Computed values

We ran PET-OMat-S (machine-learned potential) on In2LaNaI6 (R3) and found that its formation energy per atom is -1.18 eV atom⁻¹.
When W3PtS6Se2 (C2/m) is calculated with r2SCAN+rVV10, the formation energy per atom is -0.55 eV atom⁻¹.
When AlZnRh4Sc2 (P4/mmm) is calculated with MACE-MPA-0 (machine-learned potential), the formation energy per atom is -0.94 eV atom⁻¹.
When Cu3RhSc4 (P4/mmm) is calculated with GGA-PBEsol, the formation energy per atom is -0.45 eV atom⁻¹.
We ran r²SCAN on MgGeO3 (R-3) (R-3 order with 62% unlike pairs) and found that its formation energy per atom is -2.23 eV atom⁻¹. As measured, MgGeO3 (phase not stated) has a formation enthalpy of -1208.3 kJ/mol (298 K).
We ran PET-OMAD-S (machine-learned potential) on Pb3Pd2 (P6_3/mmc) and found that its formation energy per atom is -0.21 eV atom⁻¹.
We ran GGA-PBEsol on Hg2Cd3MgTe6 (C2) and found that its formation energy per atom is -0.36 eV atom⁻¹.
When MoCrSi3C5 (R3m) is calculated with SevenNet-l3i5 (machine-learned potential), the formation energy per atom is 0.10 eV atom⁻¹.
When Sn3PdSr (I4mm) is calculated with AM05, the formation energy per atom is -0.60 eV atom⁻¹.
We ran LAK on SnPb4S3Se2 (I4/mmm) (remark: doubtful: it includes the strain energy of another functional's geometry) and found that its formation energy per atom is -0.65 eV atom⁻¹.
When Rb2TeO4 (I4/mmm) is calculated with RPA@r2SCAN (remark: doubtful: it includes the strain energy of another functional's geometry), the formation energy per atom is -1.54 eV atom⁻¹.
When Zn2SnSeS2 (C2/m) is calculated with vdW-DF2 (remark: doubtful: it includes the strain energy of another functional's geometry), the formation energy per atom is -0.46 eV atom⁻¹.